BaCu2(AsO4)2 (P2_1/c) by r²SCAN => formation energy -1.57 eV per atom
MgFeAs (P4/nmm) by r2SCAN with spin–orbit coupling => magnetic anisotropy constant -0.45 MJ/m³, magnetic anisotropy energy -0.14 meV per magnetic atom
Tl2In3GaI6 (C2/m) by r2SCAN+rVV10 => electrons per atom (filled shells, Tl 6s) 2.0, band centre from the valence band top (filled shells, Tl 6s) -4.87 eV, electrons per atom (filled shells, Tl 6p) 1.0, electrons per atom (filled shells, In 5s) 1.9, band centre from the valence band top (filled shells, In 5s) -3.17 eV, electrons per atom (filled shells, In 5p) 1.0
RbKHfS3 (C2/c) by r2SCAN+rVV10 => quadrupole coupling size (K) 2.27 MHz, highest NQR line (K) 1.22 MHz, field gradient Vzz (Hf) -11.5 ×10²¹ V/m², field gradient's asymmetry (Hf) 0.82, quadrupole coupling size (Hf) 937 MHz, highest NQR line (Hf) 186 MHz
half-Heusler HfIrBi (F-43m) by r²SCAN => nearest neighbours (Hf–Ir) 2.78 Å, nearest neighbours (Ir–Bi) 2.78 Å
Li2TlLaBr6 (R3) by r2SCAN shifted to the HSE06 gap with spin–orbit coupling => refractive index at 589 nm (across c) 1.96, refractive index at 589 nm (along c) 1.92
C2O2Cl4 (P2_1/c) by r2SCAN+rVV10 => electrons per atom (filled shells, C 2p) 1.7, band centre from the valence band top (filled shells, C 2p) -5.79 eV, electrons per atom (filled shells, O 2p) 4.5, band centre from the valence band top (filled shells, O 2p) -3.82 eV, electrons per atom (filled shells, Cl 3p) 5.0, band centre from the valence band top (filled shells, Cl 3p) -1.74 eV
Ti2AlSn (I-4m2) by r²SCAN => mean Bader charge (Ti) 0.92 e, mean Bader charge (Al) -0.47 e, mean Bader charge (Sn) -1.37 e
Pt3Ag2Au (P-3m1) by r²SCAN => unscreened plasma energy of free electrons 6.91 eV, least unscreened plasma energy over polarisations 5.12 eV, lowest plasmon 23.72 eV, plasmonic quality −ε1/ε2 at 633 nm 0.57, sunlight absorbed by an opaque piece 31 %, daylight through a 10 nm film 28 %
Zr2Ni2SnSb (I-42d) by r²SCAN => interband ε2 (0.5 eV) 1.3, interband ε2 (0.75 eV) 0.70, interband ε2 (1 eV) 1.1, interband ε2 (1.25 eV) 2.0, interband ε2 (1.5 eV) 1.6, interband ε2 (2 eV) 14
Mn(OH)Br (C2/m) by r2SCAN+U+rVV10 => net magnetic moment 0.00 μB per atom
FeAl2TeO8 (Cmmm) by r2SCAN+U => bulk modulus 225 GPa
Ca3Pd2In3 (P-62m) by r²SCAN => states at the Fermi level per eV per atom of its element (Ca 3d) 0.33, states at the Fermi level per eV per atom of its element (Pd 4d) 0.18, states at the Fermi level per eV per atom of its element (In 5s) 0.031, states at the Fermi level per eV per atom of its element (In 5p) 0.70
LiVO2F2 (P2_1/m) by r²SCAN => electron density of states mass 5.6 m_e, effective density of conduction states at 300 K 3.3e+20 per cm³, distance to the next conduction band 0.02 eV, hole mass 2.1 m_e, hole density of states mass 7.7 m_e, effective density of valence states at 300 K 5.3e+20 per cm³
Sr7Sn3N2 (Cmmm) by r²SCAN => mean Bader charge (Sr) 1.32 e, mean Bader charge (Sn) -1.74 e, mean Bader charge (N) -2.02 e
Hf3Ni2Zn3 (P-62m) by r²SCAN => plasma frequency 4.25 eV, rms Fermi velocity 3.71 ×10⁵ m/s, resistivity times mean free path 10.9 ×10⁻¹⁶ Ω m², lowest plasma frequency 3.44 eV, highest plasma frequency 5.52 eV, resistivity times mean free path along best axis 6.37 ×10⁻¹⁶ Ω m²